Simulation summary

In adatom on a free-standing 1T-PtSe<sub>2</sub> monolayer with a nearest-neighbour Se divacancy across the layer, one vacancy in the top and one in the bottom face was studied in HSE06+rVV10 on r2SCAN+rVV10 geometries (remark: not checked against measurements; may not be converged; leaving the opening costs more), where its trans-sheet penetration energy barrier measured from the deepest adsorption or binding site equals 0.96 eV.

Within transition-state theory on r2SCAN+rVV10, MoCl5 adsorbed on a full inhibitor layer of pentanenitrile (bound by BuCN → C5H8N* + ½ H2; 2.6 per nm²), less one molecule per cell, on clean (110) facet of Mo (1.54 nm² supercell, gas pressure 10 Pa) (remark: not checked against measurements; with estimated vibrations) is found to have a log10(θ) at adsorption-desorption equilibrium for the intact molecule, 400 °C, reactions ignored of 0.0.

single Fe atom on freestanding 1H-TaS<sub>2</sub> monolayer with an S divacancy formed by removing the top and bottom S atoms of one column was studied in RPBE on rev-vdW-DF2 geometries (remark: not checked against measurements; assumes that the spin changes freely), where its out-of-plane migration barrier through the layer from the landing site equals 1.84 eV.

Within ωB97M-V/SMD//B3LYP-D4, the oxidation of the Si–Ge bond in SiH<sub>2</sub>(GeH<sub>3</sub>)-GeH<sub>3</sub> (a cluster model of SiGe) by aqueous H<sub>2</sub>O<sub>2</sub> in the presence of NH<sub>3</sub> (3 extra explicit H2O, preassociated etchant at 1 mol/L, multistep oxidation) (remark: this method missed its lab check; the change with temperature is unreliable; ωB97M-V's barriers for Ge and SiGe are far above those from measured etch rates) is found to have a ΔG‡(80 °C, largest rise from reactants or any earlier minimum) of 101.4 kJ/mol and a log10 of the reaction rate per bond in 1/s from the Eyring equation at 80 °C with the preassociated etchant complex at 1 M of -2.1.

V<sub>O</sub>–V<sub>O</sub> in zinc oxide (ZnO) (charge +1, spin 1/2, about C1 symmetry, nucleus: Zn with 3 O at 1.94 to 1.95 Å, with the most spin) was studied in DD-PBE0 on HSE06 geometries (remark: this charge is never the stable one), where its C<sub>Q</sub>(⁶⁷Zn) equals 38.7 MHz and its integrated spin magnetization in the atom's Voronoi volume equals 0.186 electrons.

Within transition-state theory on r2SCAN+rVV10, the reaction N-Hf(C5H5)(NMe2)2* + N2H4 → N-Hf(C5H5)(NMe2)(NHNH2)* + HNMe2 (co-reactant's ligand exchange; following N-H* + HfCp(NMe2)3 → N-Hf(C5H5)(NMe2)2* + HNMe2; the grafted Hf is bonded to one NH of the surface) on β-Si<sub>3</sub>N<sub>4</sub>(0001) surface with 6.0 NH<sub>2</sub>/nm² and 6.0 NH/nm² (slab model with a 1.50 nm² lateral cell) (remark: this method missed its lab check on barriers) is found to have a log10 of the rate constant in s⁻¹ from the adsorbed state at 300 °C of 5.2 and a log10 of the rate constant in s⁻¹ from the adsorbed state at 400 °C of 6.3.

Within DFT (PBEsol), the band of the N-H stretch of NH bonded to Al and Hf (one mode per cell) at the reacting site after the step N-H* + Hf(NMe2)4 → N-Hf(NMe2)3* + HNMe2 on NH<sub>2</sub>/H-terminated AlN(10-10) (one NH<sub>2</sub> on each surface Al, one H on each surface N) (computational cell 0.9 nm² in area) (remark: the product may have lower forms) is found to have an average length of the stretching bonds of 1.035 Å.

Within harmonic transition-state theory on optB88-vdW//rev-vdW-DF2, the reaction AlH3* + CuI* → AlH3I* + Cu* on Al-terminated θ-CuAl2(001) (remark: the same calculation in rev-vdW-DF2 missed its lab check on barriers) is found to have a log10 of the forward reaction rate per site in s⁻¹ at unit coverages and 200 °C of 7.1, a log10 of the forward reaction rate per site in s⁻¹ at unit coverages and 300 °C of 8.1 and a log10 of the forward reaction rate per site in s⁻¹ at unit coverages and 400 °C of 8.9.

a near-interface Si dangling bond with three N back-bonds at Si<sub>3</sub>N<sub>4</sub> on both polar faces of Al<sub>0.25</sub>Ga<sub>0.75</sub>N (1.0 Å into the amorphous Si3N4 from interface 2, the N face, (000-1), of Al0.25Ga0.75N against Si3N4, total charge 0, reaction: Si• + H2 → Si-H + H) was studied in HSE06 + transition-state theory with a kT/h prefactor (remark: one path at one site in one model; not checked against measurements), where its log₁₀ of the forward reaction rate (s⁻¹) including zero-point energy at 125 °C equals 7.6 and its log₁₀ of the forward reaction rate (s⁻¹) including zero-point energy at 400 °C equals 10.0.

HexSH adsorbed on amorphous Si2N2O with 1.7 NH2, 3.4 OH and 3.4 NH per nm² (coverage 0.85 × 10¹⁴ cm⁻², molecular state) was studied in rev-vdW-DF2//r2SCAN+rVV10 (remark: not checked against measurements; one small patch, and a learned potential made the glass; the surface is metastable, as it has a lower form), where its adsorption energy (negative if bound) equals -0.74 eV.

Pca2_1 ZrO<sub>2</sub>:(Gd,Ti) with 6.25% Gd and 3.12% Ti on the cation sublattice and 1.56% charge-compensating V_O on the O sublattice (fully relaxed (zero stress), one Zr<sub>29</sub>Gd<sub>2</sub>TiO<sub>63</sub> SQS realization, single ferroelectric domain, Voigt axes 1 ∥ long lattice vector and 3 ∥ P counted from fluorite) was studied in r2SCAN+rVV10 (remark: not checked against measurements), where its elastic modulus C11 equals 345 GPa, its elastic modulus C22 equals 373 GPa, its elastic modulus C33 equals 372 GPa, its elastic modulus C23 equals 127 GPa, its elastic modulus C13 equals 110 GPa and its elastic modulus C12 equals 139 GPa.

the reaction RhCl(CO)2* + AlCl3* → AlCl4* + Rh(CO)2* on Al/Rh-terminated RhAl(110) was studied in r2SCAN+rVV10//rev-vdW-DF2 (remark: the same calculation in rev-vdW-DF2 missed its lab check; a lower path, on which other bonds change too, may exist; only an estimate, as no saddle converged), where its activation energy relative to the separately adsorbed reactants equals 0.30 eV.

CCHCHCCCHO* + O* -> CCHCHCCCO* + OH* on Ir (211) was studied in harmonic transition-state theory on optB88-vdW//rev-vdW-DF2 (remark: the same calculation in rev-vdW-DF2 missed its lab check on barriers), where its log10 of the forward reaction rate per site in s⁻¹ at unit coverages and 200 °C equals -3.7, its log10 of the forward reaction rate per site in s⁻¹ at unit coverages and 300 °C equals -0.8, its log10 of the forward reaction rate per site in s⁻¹ at unit coverages and 400 °C equals 1.3 and its base-10 logarithm of the per-site reverse rate constant in s⁻¹ at 300 °C and unit coverages equals 0.3.

Trichloro(cyclopentadienyl)hafnium adsorbed on a full inhibitor layer of bis(dimethylamino)dimethylsilane (bound by SiMe2(NMe2)2 + H* → SiC4H12N* + C2H7N; 1.7 per nm²), less one molecule per cell, on non-crystalline HfO<sub>2</sub> with 6.7 surface OH groups per square nanometer (1.19 nm² of surface per supercell) was studied in transition-state theory on optB88-vdW//r2SCAN+rVV10 (remark: not checked against measurements; one patch of a glass that a learned potential made; with estimated vibrations), where its activation energy of non-dissociative desorption at 250 °C (Arrhenius) equals 1.23 eV, its base-10 logarithm of the rate constant for desorption of the intact molecule in s⁻¹ at 150 °C equals 5.1, its base-10 logarithm of the rate constant for desorption of the intact molecule in s⁻¹ at 250 °C equals 7.9 and its base-10 logarithm of the rate constant for desorption of the intact molecule in s⁻¹ at 350 °C equals 9.8.

Within r2SCAN+rVV10, a free-standing (100) film of 12 cation layers cut from anatase (I41/amd) TiO2 (bare) (remark: not checked against measurements) is found to have a surface stress along the 3.77 Å cell edge (tensile positive) of 2.57 N/m, a surface stress in the in-plane direction orthogonal to the 3.77 Å edge of the surface cell (positive values tensile) of 1.26 N/m and an absolute shear surface stress along the 3.77 Å lattice vector of 0.00 N/m.

Within r2SCAN-D4/SMD//B3LYP-D4 with no outer waters and a literature proton hydration energy, the aqueous equilibrium [Zr(OH)(H2O)6]³⁺ + H2O ⇌ [Zr(OH)2(H2O)6]²⁺ + H⁺ (remark: the same calculation in ωB97M-V/SMD missed its lab check; the method's mean absolute error on like measurements is 4.0 log units) is found to have an acid ionization constant (pK_a) at 25 °C of -4.4.

Within ωB97M-V/SMD//B3LYP-D4, aqueous Si(OSiH3)3-SiH3 (before any attack on the bond shown by the dash) is found to have a WBI(Si–Si_leaving) of 0.92, a partial charge on the central Si from IAO population analysis of 1.52 e, an IAO charge on the leaving Si of 0.35 e, a highest occupied MO energy of -10.285 eV and an orbital energy of the possibly diffuse LUMO of 0.799 eV.

An O atom (bonded to 1 In, 1 Ga and 1 Zn; 4.00 Å from the defect) at interstitial H (charge -1; as a hydroxyl; nearest metals Ga at 2.4 Å, In at 2.5 Å, In at 2.6 Å, Zn at 2.7 Å and In at 3.0 Å) in amorphous In-Ga-Zn-O (In:Ga:Zn = 2:1:1) was studied in DFT (r2SCAN) (remark: such values missed their lab check; a learned potential made the glass; it may ionize in a larger cell; metals trap two of the electrons, and in HSE06 such forms are almost never as stable as charge +1; the sign means little, as η is near 1), where its ¹⁷O NMR quadrupolar coupling parameter C_Q equals -4.72 MHz and its EFG asymmetry parameter η equals 0.95.

An O atom (bonded to 2 In and 2 Zn at 2.04 to 2.12 Å) in amorphous In-Zn-O with In:Zn = 1:1 (defect-free, melt-quenched sample 1) was studied in HSE06 on r2SCAN geometries (remark: such values missed their lab check; a learned potential made the glass), where its ¹⁷O NMR quadrupolar coupling parameter C_Q equals -2.06 MHz.

The reaction Si-O + H2O → Si-OH + H-O of one molecule with one Si-O bond in amorphous SiOC (9 at.% C, no H, modeled as Si<sub>42</sub>C<sub>10</sub>O<sub>64</sub>) (local geometry of one site selected for a low transition state: Si–O 1.67 Å, Si–O–Si 133°, 4 O nearest neighbours at the attacked Si, 2 Si at the leaving O) was studied in rev-vdW-DF2 on r2SCAN+rVV10 geometries (remark: not checked against measurements; the glass is a bond-switching model; other bonds change too), where its energy of the molecular precursor state relative to the gas-phase molecule plus the empty glass equals -0.77 eV.

Within PBE0-D3(BJ)/SMD//B3LYP-D4, the aqueous cleavage of the Ge-O bond of GeH(GeH3)2-OH (a cluster model of germanium) by H3PO4 (3 further explicit waters, etchant at 1 mol/L, associative path) (remark: this method missed its lab check; rough, as its top isn't a saddle) is found to have a ΔG‡(25 °C, largest rise from reactants or any earlier minimum) of 47.9 kJ/mol and a per-bond log10 TST rate (rate in s⁻¹) for 1 M etchant at T = 25 °C of 4.4.

an isolated system of one neutral manganese atom and one neutral cobalt atom (lowest-energy electronic solution found, vs. two non-interacting atoms) was studied in scalar-relativistic PBE0 (remark: not checked against measurements), where its E<sub>int</sub> at R = 0.6 Å equals 563.4 eV, its E<sub>int</sub> at R = 0.7 Å equals 305.1 eV, its E<sub>int</sub> at R = 0.8 Å equals 174.8 eV, its E<sub>int</sub> at R = 0.9 Å equals 102.2 eV, its E<sub>int</sub> at R = 1 Å equals 59.46 eV and its E<sub>int</sub> at R = 1.1 Å equals 34.50 eV.

Within transition-state theory on ωB97M-V//r2SCAN+rVV10, MoOCl4 adsorbed on adsorbate-free amorphous Al<sub>2</sub>O<sub>3</sub> (1.11 nm² supercell, gas pressure 10 Pa) (remark: not checked against measurements; one patch of a glass that a learned potential made; the adsorbed molecule has a nearly broken bond) is found to have a log10(θ) at adsorption-desorption equilibrium for the intact molecule, 250 °C, reactions ignored of 0.0.

Within transition-state theory on optB88-vdW//r2SCAN+rVV10, tetrakis(dimethylamido)hafnium adsorbed on a full inhibitor layer of acetic acid (bound by AcOH → C2H3O2* + ½ H2; 6.7 per nm²), less one molecule per cell, on bare Cu(111) (1.48 nm² cell) (remark: not checked against measurements; with estimated vibrations) is found to have an activation energy of non-dissociative desorption at 250 °C (Arrhenius) of 0.86 eV, a base-10 logarithm of the rate constant for desorption of the intact molecule in s⁻¹ at 150 °C of 8.8, a base-10 logarithm of the rate constant for desorption of the intact molecule in s⁻¹ at 250 °C of 10.8 and a base-10 logarithm of the rate constant for desorption of the intact molecule in s⁻¹ at 350 °C of 12.1.